We ran HSE06 ΔSCF on r2SCAN geometries on an In atom (with a share of the trapped electrons; neighbours O at 2.16, 2.26, 2.26 and 2.37 Å; H at 2.21 Å; nearest metal In at 2.77 Å; 1.86 Å from the defect) at an O vacancy holding one H (charge -1; as H on metal; the missing O was bonded to 4 In; nearest metals In at 1.9 Å, In at 2.0 Å, In at 2.3 Å, In at 2.9 Å and Zn at 3.7 Å) in a-InZnO (In:Zn = 5:1) (remark: not checked against measurements; a learned potential made the glass; it may ionize in a larger cell; metals trap two of the electrons, and in HSE06 such forms are almost never as stable as charge +1; without the cell's charged background, about 0.2 eV higher per unit of positive charge) and found that its In 3d XPS binding energy shift vs. the mean over In atoms in the defect-free film is -0.26 eV.
We ran HSE06 ΔSCF on r2SCAN geometries on an In atom (with a share of the trapped electrons; neighbours O at 2.13, 2.13, 2.28 and 2.31 Å; nearest metal In at 2.91 Å; 1.91 Å from the defect) at an O vacancy with one H 3.4 Å away (charge -1; as H on metal; the missing O was bonded to 2 In, 1 Ga and 1 Zn; the metals nearest to the vacant site are In at 1.9 Å, In at 1.9 Å, In at 2.5 Å, Zn at 2.5 Å and Ga at 3.3 Å) in a-In–Ga–Zn–O with cation ratio In:Ga:Zn = 3:1:1 (remark: not checked against measurements; a learned potential made the glass; metals trap two of the electrons, and in HSE06 such forms are almost never as stable as charge +1; without the cell's charged background, about 0.2 eV higher per unit of positive charge) and found that its In 3d XPS binding energy shift vs. the mean over In atoms in the defect-free film is -0.26 eV.
When an In atom (with a share of the trapped electrons; neighbours O at 2.14, 2.17 and 2.18 Å; H at 2.08 Å; nearest metal In at 2.85 Å; 1.69 Å from the defect) at an O vacancy holding one H (charge -1; as H on metal; the missing O was bonded to 3 In; nearest metals In at 1.7 Å, In at 1.9 Å, In at 2.2 Å, In at 3.3 Å and In at 3.7 Å) in amorphous In2O3 is calculated with LAK ΔSCF on r2SCAN geometries (remark: not checked against measurements; a learned potential made the glass; the structure isn't a minimum in HSE06; it may ionize in a larger cell; metals trap two of the electrons, and in HSE06 such forms are almost never as stable as charge +1; without the cell's charged background, about 0.2 eV higher per unit of positive charge), the In 3d XPS binding energy shift vs. the mean over In atoms in the defect-free film is -0.25 eV.
When an In atom (with a share of the trapped electrons; neighbours O at 2.13, 2.17 and 2.25 Å; nearest metal Zn at 2.65 Å; 4.25 Å from the defect) at interstitial H (charge -1; as a hydroxyl; nearest metals Zn at 2.4 Å, Zn at 2.5 Å, Zn at 2.5 Å, Zn at 2.6 Å and In at 3.0 Å) in amorphous In-Zn oxide (In:Zn = 2:1) is calculated with HSE06 ΔSCF on r2SCAN geometries (remark: not checked against measurements; a learned potential made the glass; it may ionize in a larger cell; metals trap two of the electrons, and in HSE06 such forms are almost never as stable as charge +1; without the cell's charged background, about 0.2 eV higher per unit of positive charge), the In 3d XPS binding energy shift vs. the mean over In atoms in the defect-free film is -0.71 eV.
When an In atom (with a share of the trapped electrons; neighbours O at 2.10, 2.17, 2.21 and 2.33 Å; H at 1.93 Å; nearest metal In at 2.98 Å; 1.68 Å from the defect) at an O vacancy holding one H (charge -1; as H on metal; the missing O was bonded to 3 In; nearest metals In at 1.7 Å, In at 1.8 Å, In at 2.2 Å, Zn at 3.1 Å and In at 3.2 Å) in amorphous InGaZnO₄ (a-InGaZnO₄) is calculated with HSE06 ΔSCF on r2SCAN geometries (remark: not checked against measurements; a learned potential made the glass; it may ionize in a larger cell; metals trap two of the electrons, and in HSE06 such forms are almost never as stable as charge +1; without the cell's charged background, about 0.2 eV higher per unit of positive charge), the In 3d XPS binding energy shift vs. the mean over In atoms in the defect-free film is -0.76 eV.
When an In atom (neighbours O at 2.08, 2.19, 2.19, 2.21, 2.27 and 2.47 Å; nearest metal Ga at 3.12 Å; 3.1 Å from the defect) at interstitial H (charge +1; as a hydroxyl; nearest metals Ga at 2.4 Å, In at 2.6 Å, In at 2.7 Å, In at 2.9 Å and Ga at 3.1 Å) in a-InGaO (In:Ga = 1:2) is calculated with LAK ΔSCF on r2SCAN geometries (remark: not checked against measurements; a learned potential made the glass; without the cell's charged background, about 0.2 eV higher per unit of positive charge), the In 3d XPS binding energy shift vs. the mean over In atoms in the defect-free film is 0.26 eV.
We ran HSE06 ΔSCF on r2SCAN geometries on an In atom (with a share of the trapped electrons; neighbours O at 2.27, 2.29, 2.31 and 2.42 Å; nearest metal Ga at 2.85 Å; 1.67 Å from the defect) at an O vacancy holding one H (charge -1; as H on metal; the missing O was bonded to 1 In, 1 Ga and 1 Zn; nearest metals In at 1.7 Å, Ga at 1.8 Å, Ga at 2.7 Å, Ga at 3.1 Å and In at 3.7 Å) in a-In–Ga–Zn–O with cation ratio In:Ga:Zn = 3:2:1 (remark: not checked against measurements; a learned potential made the glass; metals trap two of the electrons, and in HSE06 such forms are almost never as stable as charge +1; includes a lasting rearrangement of the glass; without the cell's charged background, about 0.2 eV higher per unit of positive charge) and found that its In 3d XPS binding energy shift vs. the mean over In atoms in the defect-free film is -0.17 eV.
We ran r2SCAN ΔSCF on an In atom (neighbours O at 2.10, 2.12, 2.13, 2.19, 2.22 and 2.45 Å; nearest metal Ga at 3.02 Å) in a-InGaO (In:Ga = 1:1) (defect-free, melt-quenched sample 5) (remark: not checked against measurements; a learned potential made the glass) and found that its In 3d XPS binding energy shift vs. the mean over In atoms in the defect-free film is -0.05 eV.
When an In atom (neighbours O at 2.08, 2.10 and 2.11 Å; H at 1.77 and 2.19 Å; nearest metal Ga at 3.19 Å; 1.77 Å from the defect) at an O vacancy holding two H (charge 0; as two H on metals; the missing O was bonded to 1 In and 2 Ga; nearest metals In at 1.9 Å, Ga at 2.0 Å, Ga at 2.5 Å, Ga at 3.2 Å and Ga at 3.6 Å) in a-In–Ga–Zn–O with cation ratio In:Ga:Zn = 2:3:1 is calculated with HSE06 ΔSCF on r2SCAN geometries (remark: not checked against measurements; a learned potential made the glass; includes a lasting rearrangement of the glass), the In 3d XPS binding energy shift vs. the mean over In atoms in the defect-free film is 0.10 eV.